Calculated properties

Crystal  Symmetry  Case  Functional  Calculated VBM–CBM gap [eV]  experimental value
NbKSe$_{3}$  R3m, no. 160  3 GPa  WC  0.00  -
anatase hafnium oxide  -  -  mBJ  6.06  HfO2 (phase not stated): band gap 5.6 eV (approximate, gate dielectric)
MnCaSb$_{2}$  I4/mmm, no. 139  8 GPa  r2SCAN+rVV10  0.00  -
Si$_{6}$GeC$_{5}$  P31m, no. 157  -  PBE0@PBE  2.93  -
Mg2GeSnN4  Pc  -1% biaxial strain in the (001) plane  HSE06@PBE  2.85  -
Li$_{2}$HOCl  Pnma, no. 62  -  HSE06@PBE  6.97  -
FePt2  I4/mmm  -  GGA-PBEsol  0.00  -
HfTi$_{4}$CN$_{4}$  R3m, no. 160  -0.75% isotropic strain within the (0001) plane  GGA-PBEsol  0.00  -